Zr3RhCu2 (space group Cmmm) | r2SCAN | mean Zr Bader volume 14.9 Å^3 | mean Rh Bader volume 23.1 Å^3 | mean Cu Bader volume 18.3 Å^3
C6H6CoN8O4 (space group C2/c) | r2SCAN+rVV10 | mean Co Bader volume 9.1 Å^3 | mean C Bader volume 7.2 Å^3 | mean O Bader volume 14.8 Å^3 | mean N Bader volume 11.9 Å^3 | mean H Bader volume 4.8 Å^3
Cs2MoIO4F5 (space group Cmc21) | r2SCAN | mean Cs Bader volume 36.4 Å^3 | mean Mo Bader volume 8.8 Å^3 | mean I Bader volume 14.9 Å^3 | mean O Bader volume 16.8 Å^3 | mean F Bader volume 16.5 Å^3
K2GdCl5 (space group Pnma) | r2SCAN+rVV10 | mean K Bader volume 20.0 Å^3 | mean Gd Bader volume 16.1 Å^3 | mean Cl Bader volume 30.7 Å^3
NaCrSe2 (space group R-3m) | r2SCAN | mean Na Bader volume 9.4 Å^3 | mean Cr Bader volume 10.9 Å^3 | mean Se Bader volume 31.3 Å^3
Ba2CaF6 (space group Immm) | r2SCAN | mean Ba Bader volume 23.7 Å^3 | mean Ca Bader volume 12.2 Å^3 | mean F Bader volume 15.9 Å^3
C4H14N2O11S2U (space group C2/c) | r2SCAN+rVV10 | mean N Bader volume 10.8 Å^3 | mean H Bader volume 4.2 Å^3 | mean U Bader volume 14.3 Å^3 | mean C Bader volume 8.0 Å^3 | mean O Bader volume 16.2 Å^3 | mean S Bader volume 3.5 Å^3
ScTiZnGa (space group F-43m) | r2SCAN | mean Sc Bader volume 11.5 Å^3 | mean Ti Bader volume 13.4 Å^3 | mean Zn Bader volume 20.0 Å^3 | mean Ga Bader volume 23.2 Å^3
YIr2Ge4 (space group Pnma) | r2SCAN | mean Y Bader volume 14.5 Å^3 | mean Ir Bader volume 21.3 Å^3 | mean Ge Bader volume 15.9 Å^3
Y5Si2Sb2 (space group Cmce) | r2SCAN+rVV10 | mean Y Bader volume 17.1 Å^3 | mean Si Bader volume 31.7 Å^3 | mean Sb Bader volume 41.7 Å^3
La2P3N7 (space group C2/c) | r2SCAN | mean La Bader volume 18.9 Å^3 | mean P Bader volume 3.5 Å^3 | mean N Bader volume 14.3 Å^3
Ba2LuAg5S6 (space group C2/m) | r2SCAN | mean Ag Bader volume 19.9 Å^3 | mean Ba Bader volume 25.9 Å^3 | mean Lu Bader volume 14.3 Å^3 | mean S Bader volume 26.1 Å^3